Simulation summary

Task: estimate the BLYP result for a sheet of GeS (remark: without LO-TO splitting).
Answer: highest-frequency Γ mode without LO–TO splitting 321 cm⁻¹